Ga2O3 in the amorphous phase, H atom (neighbours Ga at 1.65 Å (which has 4 O), Ga at 1.70 Å (4 O); nearest O at 2.35 and 2.46 Å) at an O vacancy holding one H (charge 0; as H on metal; the missing O was bonded to 3 Ga; nearest metals Ga at 1.7 Å, Ga at 1.8 Å, Ga at 2.4 Å, Ga at 3.0 Å and Ga at 3.2 Å) by HSE06 on r2SCAN geometries (remark: a learned potential made the glass; this form is never the stable one in HSE06) => net s spin on the atom (in its PAW sphere) 0.000 electrons
the aqueous cleavage of the Si-O bond of Si(CH=CH2)(OH)2-OSiH3 (a cluster model of a low-k film or a silane's monolayer) by OH⁻, 3 further explicit waters, etchant at 1 mol/L, associative path by ωB97M-V/SMD//B3LYP-D4 (remark: this method missed its lab check) => Gibbs energy of the reactant complex relative to the separated reactants (25 °C) -10.4 kJ/mol, Gibbs energy of the first transition state relative to the separated reactants (Si-O forms, 25 °C) 43.5 kJ/mol, Gibbs energy of the intermediate relative to the separated reactants (adduct, 25 °C) 18.6 kJ/mol, Gibbs energy of the second transition state relative to the separated reactants (Si-O breaks, 25 °C) 31.8 kJ/mol, Gibbs energy of the product complex relative to the separated reactants (25 °C) -9.5 kJ/mol
Si(100)-(2×1) passivated with one Cl per dimer atom (two per dimer), etch step (*Ge)2SiCl2 + Cl(g) → (*Ge)SiCl3 + *Ge• (Cl• breaking the Si-Ge back bond, from the Si side; once the site has reacted with 1 Cl2; Ge in place of two of the site's Si neighbours), 1.18 nm² cell by HSE06-D3(BJ)//r2SCAN+rVV10 (remark: not checked against measurements; includes the strain of a crowded layer; without the halogen atom's spin-orbit coupling) => adsorption energy before reaction (negative if bound) -0.27 eV
Si0.5Ge0.5(100)-(2×1):H with one H per dimer atom, Ru atom (in C12H15Ru; bonded to H and 7 C, and to Si of the surface) of reacted (benzene)(1,3-cyclohexadiene)ruthenium (turned into C12H15Ru (with H from the slab, on Si)), coverage 0.82 per nm² by r2SCAN ΔSCF on r2SCAN+rVV10 geometries (remark: not checked against measurements; one random arrangement of the alloy; other products may be lower; less sure for a transition metal in a compound) => core-level Ru 3d5/2 binding-energy shift (relative to Ru bonded to 10 C in gaseous Ru(C6H6)(chd)) -0.64 eV, initial-state part of the Ru 3d5/2 shift (relative to Ru bonded to 10 C in gaseous Ru(C6H6)(chd)) 0.94 eV, final-state (screening) part of the Ru 3d5/2 shift (relative to Ru bonded to 10 C in gaseous Ru(C6H6)(chd)) -1.58 eV
Ta at the (10-11)[1-210] symmetric tilt boundary in hexagonal close-packed Ru, substituting for Ru, 7.6 solute atoms per nm² by LAK + Landauer transport (remark: the same calculation in r2SCAN missed its lab check on pure metals' clean boundaries; may not be converged) => specific resistance added to the clean boundary's 0.442 fΩ m², specific resistance 0.730 fΩ m², mean electron reflection probability 54.3 %, Landauer conductance per area 0.7443 ×10¹⁵ S/m²
MnP-type NiSi(010) / about 10 Å of melt-quenched TaN / MnP-type NiSi(010) junction, mean of 3 small samples, listed from the bottom up, close-packed rows parallel by r2SCAN meta-GGA (remark: this method missed its lab check; a learned potential made the glass) => rigid work of separation (at the weakest rigid cut) 3.60 J/m², relaxed work of separation (at the weakest rigid cut) 2.83 J/m²
Al3 Ru2 in I4/mmm, anti-site disordering, long-range order parameter 0.50, where 1 is ordered and 0 random by LDA on PBEsol geometries (remark: run without spin, though such a defect may be magnetic; a cell changed shape, which a film might not allow) => density of states at the Fermi level 0.50 states/(eV atom), energy above the perfect crystal 0.272 eV/atom
wet chemical oxidation of the Si-Si bond of Si(SiH3)2(OH)-SiH3 (Si cluster model) with aqueous H2O2, 2 further explicit waters, etchant at 1 mol/L, multistep oxidation by DLPNO-CCSD(T)/CBS//B3LYP-D4 plus ωB97M-V/SMD solvation (remark: this method missed its lab check) => Gibbs energy of the reactant complex relative to the separated reactants (25 °C) 17.7 kJ/mol, Gibbs energy of the intermediate relative to the separated reactants (adduct, 25 °C) 103.1 kJ/mol, Gibbs energy of the second transition state relative to the separated reactants (Si-O forms, Si-Si breaks, O-O breaks and H transfer, 25 °C) 113.0 kJ/mol, Gibbs energy of the product complex relative to the separated reactants (25 °C) -511.3 kJ/mol